aminated m-HfO2(001) with 3.8 bridging NH2/nm² and 3.8 bridging OH/nm², reaction N-H* + HfCl4 → N-HfCl3* + HCl at a full inhibitor layer of butanethiol (bound by BuSH + NH2* → C4H9S* + NH3; 3.8 per nm²), less one molecule per cell,, A = 1.06 nm², P = 10 Pa / transition-state theory on r²SCAN+rVV10 (remark: not checked against measurements; an unconfirmed saddle; the slab has a lower form; with estimated vibrations) / log10(r_net / s⁻¹) per site at 150 °C, competing reactions neglected: -13.5 / log10(r_net / s⁻¹) per site at 250 °C, competing reactions neglected: -8.4 / log10(r_net / s⁻¹) per site at 350 °C, competing reactions neglected: -5.0
amorphous SiO2 with a methylated surface, used as a model of SiOCH, having 2.8 Si-CH3 and 1.4 OH per square nanometer, H2 adsorbed on a full inhibitor layer of butanoic acid (bound by nPrCOOH + OH* → C4H7O2* + H2O; 0.7 per nm²), A = 1.45 nm², P = 10 Pa / transition-state theory on r²SCAN+rVV10 (remark: this method missed its lab check on layers' densities and losses; one patch of a glass that a learned potential made; the slab may have a lower form) / log10 of the equilibrium fractional coverage of the molecular (non-dissociated) precursor state at 250 °C, ignoring its reactions: -7.0
β-Si3N4(0001) with 6.0 OH and 6.0 NH per nm², carrying the product of O-H* + Ru(cymene)(chd) → O-Ru(cymene)(chd·H)*, reaction Ru(cymene)(chd·H)* + H2 → RuH(cymene)* + chd·H2, A = 1.50 nm², P = 10 Pa / transition-state theory on rev-vdW-DF2//r²SCAN+rVV10 (remark: not checked against measurements; a lower path may exist; the saddle may be that of another motion; the slab has a lower form) / Arrhenius activation energy at 250 °C, relative to the adsorbed state: 0.68 eV / log10 of the first-order rate constant for reaction of the adsorbed species, in s⁻¹, at 250 °C: 6.7 / log10 k_r (reverse reaction, k_r in s⁻¹) at 250 °C: 6.3 / log10 of the reactive sticking probability at 250 °C: -6.5
(110)-oriented Mo with a (2×1) superstructure of O in threefold hollows (one O per two surface Mo atoms), HfCl4 adsorbed on a full inhibitor layer of aniline (bound by aniline → C6H6N* + ½ H2; 3.9 per nm²), less one molecule per cell,, 1.82 nm² supercell / r²SCAN+rVV10 (remark: it binds more strongly between the inhibitors) / shortest distance from the molecule's Cl to an inhibitor's H: 2.34 Å / Δz of the precursor's Hf from the undisturbed layer's top heavy atom, positive above it: 0.6 Å / Bader net charge of the adsorbate: -0.04 e
clean W(110), bis(acetylacetonato)dioxomolybdenum adsorbed on a full inhibitor layer of acetylacetone (enol) (bound by Hacac → C5H7O2* + ½ H2; 2.7 per nm²), less one molecule per cell,, A = 1.48 nm², P = 10 Pa / transition-state theory on optB88-vdW//r²SCAN+rVV10 (remark: not checked against measurements; with estimated vibrations) / log10 of the equilibrium fractional coverage of the molecular (non-dissociated) precursor state at 250 °C, ignoring its reactions: 0.0
clean Ru(0001), reaction RuO4 → RuO3* + O* at a full inhibitor layer of 1-hexyne (bound by BuCCH → C6H9* + ½ H2; 6.3 per nm²), less one molecule per cell,, A = 1.57 nm², P = 10 Pa / transition-state theory on r²SCAN+rVV10 (remark: not checked against measurements; a structure isn't fully relaxed; from a constrained structure, not a true saddle; the adsorbed precursor is ionized, so this holds only at about one per cell; the inhibitors move aside, over an unknown barrier; the top may be a constrained point on the way into the layer; with estimated vibrations) / log10 A (s⁻¹), reaction from the adsorbed state, 250 °C: 12.1 / log10 of the first-order rate constant for reaction of the adsorbed species, in s⁻¹, at 250 °C: 9.2
amorphous Al2O3 with a surface F density of 7.2 nm⁻², reaction RuCp2 → Ru(C5H5)* + C5H5* (RuCp2 = bis(cyclopentadienyl)ruthenium), 1.11 nm² supercell / r²SCAN+rVV10 (remark: a structure isn't fully relaxed; one patch of a glass that a learned potential made; the slab has a lower form) / Ru-F distance in the product between the atoms that were meant to bond: 2.44 Å / length of the new C-Al bond in the product: 2.07 Å
bare Cu(111), reaction AlCl3 → AlCl2* + Cl* at a full inhibitor layer of aniline (bound by aniline → C6H6N* + ½ H2; 5.4 per nm²), 1.48 nm² cell, gas at 10 Pa / transition-state theory on rev-vdW-DF2//r²SCAN+rVV10 (remark: not checked against measurements; an inhibitor lifts off the surface, over an unknown barrier; from a constrained structure, not a true saddle; includes a rearrangement of the surface; the top may be a constrained point on the way into the layer; with estimated vibrations) / Arrhenius activation energy at 250 °C, relative to the adsorbed state: 0.69 eV / log10 of the first-order rate constant for reaction of the adsorbed species, in s⁻¹, at 250 °C: 6.8 / log10 k_r (reverse reaction, k_r in s⁻¹) at 250 °C: 8.0 / log10(r_fwd / s⁻¹) per site at 250 °C, reverse reaction neglected: 0.5
hydrogen-passivated Si0.5Ge0.5(100)-(2×1) surface with a single H on every dimer atom, B2H6 adsorbed, 1.22 nm² supercell / rev-vdW-DF2//r²SCAN+rVV10 (remark: not checked against measurements; one random arrangement of the alloy) / adsorption energy for molecular (undissociated) adsorption, negative if favorable: -0.20 eV
clean TiN (100) facet, dicarbonyl(cyclopentadienyl)(ethyl)ruthenium adsorbed on a full inhibitor layer of acetylacetone (enol) (bound by Hacac → C5H7O2* + ½ H2; 3.4 per nm²), less one molecule per cell,, 1.78 nm² supercell / rev-vdW-DF2//r²SCAN+rVV10 (remark: not checked against measurements; its electronic state is in doubt) / adsorption energy for molecular (undissociated) adsorption, negative if favorable: -0.33 eV
hydroxylated ZrO2(-111) in the monoclinic phase, with 4.5 bridging OH/nm², reaction Ru(C6H6)(chd) → Ru(C6H6)* + chd (Ru(C6H6)(chd) = (benzene)(1,3-cyclohexadiene)ruthenium), A = 1.33 nm², P = 10 Pa / transition-state theory on rev-vdW-DF2//r²SCAN+rVV10 (remark: this method missed its lab check on sticking probabilities; a lower path may exist) / log10(r_net / s⁻¹) per site at 150 °C, competing reactions neglected: -18.8 / log10(r_net / s⁻¹) per site at 250 °C, competing reactions neglected: -15.5 / log10(r_net / s⁻¹) per site at 350 °C, competing reactions neglected: -13.2 / log10(r_net / s⁻¹) per site at 450 °C, competing reactions neglected: -11.5
amorphous MoO3 with an OH density of 4.1 nm⁻², as a model of native Mo oxide, reaction O-H* + MoO2Cl2 → O-MoO2Cl* + HCl at a full inhibitor layer of pyridine (bound by pyridine → C5H4N* + H*; 2.0 per nm²), A = 1.46 nm², P = 10 Pa / transition-state theory on rev-vdW-DF2//r²SCAN+rVV10 (remark: not checked against measurements; a structure isn't fully relaxed; from a constrained structure, not a true saddle; its electronic state is in doubt; one patch of a glass that a learned potential made; with estimated vibrations) / Arrhenius activation energy at 400 °C, relative to the adsorbed state: 0.72 eV / log10 of the first-order rate constant for reaction of the adsorbed species, in s⁻¹, at 400 °C: 7.4